formula  space group  theory  E_f [eV/atom]
InGa4As4Bi  #44  DFT-LDA  -0.19